Simulation summary

When the product complex of the gas-phase ligand exchange Hf(N(CH3)2)4 + Al(CH3)3 → Hf(N(CH3)2)3(CH3) + Al(N(CH3)2)(CH3)2 (singlet state) is calculated with ωB97M-V//ωB97X-D3(BJ) (remark: not checked against measurements), the enthalpy at 298 K relative to the separated reactants is -166.5 kJ/mol.
We ran PBE0-D3(BJ)//ωB97X-D3(BJ) on the encounter complex of Al(CH3)2Cl and CH3C(O)OH in the gas-phase protolysis yielding Al(CH3C(O)O)(CH3)Cl and CH4 (singlet state) (remark: not checked against measurements) and found that its enthalpy at 298 K relative to the separated reactants is -124.2 kJ/mol.
When the reactant complex of the gas-phase abstraction Rh(MeCp)(chd) + F → Rh(cyclo[CH2CHCHCHCHCH])(MeCp) + HF (doublet; chd: 1,3-cyclohexadiene) is calculated with PW6B95-D3(BJ)//ωB97X-D3(BJ) (remark: not checked against measurements), the enthalpy at 298 K relative to the separated reactants is -237.5 kJ/mol.
We ran PBE0-D3(BJ)//ωB97X-D3(BJ) on the product complex for the gas-phase ligand-exchange reaction MoF5 + SiH(CH3)3 → MoHF4 + SiF(CH3)3 (multiplicity: doublet) (remark: not checked against measurements) and found that its enthalpy at 298 K relative to the separated reactants is -88.6 kJ/mol.
When the product complex of the gas-phase ligand exchange WF6 + In(CH3)3 → W(CH3)F5 + In(CH3)2F (singlet) is calculated with r2SCAN-D4//ωB97X-D3(BJ) (remark: not checked against measurements), the enthalpy at 298 K relative to the separated reactants is -82.1 kJ/mol.
We ran r2SCAN-D4//ωB97X-D3(BJ) on the reactant complex of the gas-phase ligand exchange Al(CH3)F2 + Al(CH3)3 → Al(CH3)2F + Al(CH3)2F (singlet state) (remark: not checked against measurements) and found that its enthalpy at 298 K relative to the separated reactants is -102.5 kJ/mol.
When the product complex of the gas-phase ligand exchange Pt(MeCp)(CH3)3 + SiCl4 → Pt(MeCp)(CH3)2Cl + SiCl3CH3 (singlet) is calculated with PBE0-D3(BJ)//ωB97X-D3(BJ) (remark: not checked against measurements), the enthalpy at 298 K relative to the separated reactants is -34.8 kJ/mol.
When the reactant adduct in the vapor-phase protolysis step TaI5 + CH3CH2OH → Ta(CH3CH2O)I4 + HI (singlet state) is calculated with ωB97M-V//ωB97X-D3(BJ) (remark: not checked against measurements), the enthalpy at 298 K relative to the separated reactants is -84.8 kJ/mol.
We ran PW6B95-D3(BJ)//ωB97X-D3(BJ) on the reactant complex of the gas-phase ligand exchange Ir(acac)3 + AlH3 → IrH(acac)2 + AlH2(acac) (singlet; acac: acetylacetonate) (remark: not checked against measurements) and found that its enthalpy at 298 K relative to the separated reactants is -91.0 kJ/mol.
We ran PBE0-D3(BJ)//ωB97X-D3(BJ) on the reactant complex of the gas-phase protolysis MoH2(EtCp)2 + HCOOH → MoH(EtCp)2(HCOO) + H2 (singlet state) (remark: not checked against measurements) and found that its enthalpy at 298 K relative to the separated reactants is -41.8 kJ/mol.
When the reactant complex of the gas-phase protolysis SiF(CH3)2(N(CH3)2) + HF → SiF2(CH3)(N(CH3)2) + CH4 (singlet state) is calculated with PBE0-D3(BJ)//ωB97X-D3(BJ) (remark: not checked against measurements), the enthalpy at 298 K relative to the separated reactants is -46.0 kJ/mol.
We ran PW6B95-D3(BJ)//ωB97X-D3(BJ) on the reactant complex of the gas-phase protolysis SiH2FN(CH3)2 + HF → SiHF2N(CH3)2 + H2 (singlet) (remark: not checked against measurements) and found that its enthalpy at 298 K relative to the separated reactants is -26.3 kJ/mol.
When the reactant complex of the gas-phase ligand exchange PtH(MeCp)(CH3)2 + BH3 → PtH2(MeCp)(CH3) + BH2CH3 (singlet state) is calculated with r2SCAN-D4//ωB97X-D3(BJ) (remark: not checked against measurements), the enthalpy at 298 K relative to the separated reactants is -56.8 kJ/mol.
We ran ωB97M-V//ωB97X-D3(BJ) on the product complex of the gas-phase protolysis SiF2(NH2)2 + NH3 → SiF(NH2)3 + HF (singlet) (remark: not checked against measurements) and found that its enthalpy at 298 K relative to the separated reactants is 46.5 kJ/mol.
When the product complex of the gas-phase protolysis Ir(CH2CHCHCH2)Cp + N2H4 → Ir(CH2CHCHCH2)(NH2NH) + CpH (singlet state) is calculated with r2SCAN-D4//ωB97X-D3(BJ) (remark: not checked against measurements), the enthalpy at 298 K relative to the separated reactants is 47.2 kJ/mol.
We ran r2SCAN-D4//ωB97X-D3(BJ) on the post-reaction complex for the gas-phase silyl transfer TaBr5 + Si2Cl6 → Ta(SiCl3)Br4 + SiBrCl3 (singlet state) (remark: not checked against measurements) and found that its enthalpy at 298 K relative to the separated reactants is 26.7 kJ/mol.
When the product complex for the gas-phase ligand-exchange reaction WO2Cl2 + GeH4 → WH(O)2Cl + GeH3Cl (singlet state) is calculated with ωB97M-V//ωB97X-D3(BJ) (remark: not checked against measurements), the enthalpy at 298 K relative to the separated reactants is 33.1 kJ/mol.
We ran ωB97M-V//ωB97X-D3(BJ) on the product complex for the gas-phase ligand-exchange reaction Pt(CH3)Cl(CO)2 + Al(CH3)3 → Pt(CH3)2(CO)2 + Al(CH3)2Cl (singlet state) (remark: not checked against measurements) and found that its enthalpy at 298 K relative to the separated reactants is -122.5 kJ/mol.
When the product complex for the gas-phase ligand-exchange reaction GaH2F + AlH3 → GaH3 + AlH2F (singlet state) is calculated with PW6B95-D3(BJ)//ωB97X-D3(BJ) (remark: not checked against measurements), the enthalpy at 298 K relative to the separated reactants is -202.4 kJ/mol.
We ran ωB97M-V//ωB97X-D3(BJ) on the product complex of the gas-phase protolysis Ti(CH3CH(CH3)O)4 + HCOOH → Ti(CH3CH(CH3)O)3(HCOO) + CH3CH(CH3)OH (singlet) (remark: not checked against measurements) and found that its enthalpy at 298 K relative to the separated reactants is -72.2 kJ/mol.
We ran PBE0-D3(BJ)//ωB97X-D3(BJ) on the reactant complex of the gas-phase ligand exchange WBr5 + Al(C2H5)3 → W(C2H5)Br4 + Al(C2H5)2Br (doublet) (remark: not checked against measurements; strong spin-orbit coupling is left out) and found that its enthalpy at 298 K relative to the separated reactants is -44.0 kJ/mol.
We ran PW6B95-D3(BJ)//ωB97X-D3(BJ) on the reactant complex of the gas-phase abstraction Mo((CH3)3CN)2Cl2 + SiCl3 → Mo((CH3)3CN)2Cl + SiCl4 (multiplicity: doublet) (remark: not checked against measurements) and found that its enthalpy at 298 K relative to the separated reactants is -41.4 kJ/mol.
We ran r2SCAN-D4//ωB97X-D3(BJ) on an intermediate of the gas-phase ligand exchange Ir(hfac)(CO)2 + AlCl3 → IrCl(CO)2 + Al(hfac)Cl2 (singlet, with both the old and the new bonds; hfac: hexafluoroacetylacetonate) (remark: not checked against measurements) and found that its enthalpy at 298 K relative to the separated reactants is -91.1 kJ/mol.
We ran r2SCAN-D4//ωB97X-D3(BJ) on the reactant-side complex (gas-phase ligand exchange, TaF5 + In(CH3)3 → Ta(CH3)F4 + In(CH3)2F) (singlet state) (remark: not checked against measurements) and found that its enthalpy at 298 K relative to the separated reactants is -14.2 kJ/mol.